Calculated properties

1. FrPtF6 [R-3m]: HSE06 (remark: doubtful: the cell isn't fully relaxed) ΔHf -1.7 eV/atom
2. rhombohedral CuAlSi2O6 [No. 155]: SevenNet-0 (machine-learned potential) ΔHf -2.0 eV/atom
3. orthorhombic Gd2Co2Si5Ge [No. 38]: PBEsol ΔHf -0.8 eV/atom
4. CaInAlF6 [P312]: HSE06 ΔHf -3.4 eV/atom
5. tetragonal Li4TiS4 [No. 121]: optB88-vdW ΔHf -1.5 eV/atom
6. tetragonal Ta2W2Ti [No. 107]: r2SCAN+rVV10 ΔHf 0.0 eV/atom
7. monoclinic V4C3 [No. 12]: vdW-DF2 (remark: doubtful: it includes the strain energy of another functional's geometry) ΔHf -0.4 eV/atom
8. trigonal PbTiTeO6 [No. 149]: LDA (remark: doubtful: it includes the strain energy of another functional's geometry) ΔHf -2.1 eV/atom
9. tetragonal IrRu [No. 141]: HSE06 (remark: doubtful: it includes the strain energy of another functional's geometry) ΔHf 0.0 eV/atom
10. YRhPtZn [F-43m]: PBEsol ΔHf -0.7 eV/atom
11. tetragonal Ti4MoPd [No. 123]: HSE06 (remark: doubtful: it includes the strain energy of another functional's geometry) ΔHf -0.2 eV/atom
12. orthorhombic AgCuHfSe3 [No. 63]: r2SCAN-L (remark: doubtful: it includes the strain energy of another functional's geometry) ΔHf -0.7 eV/atom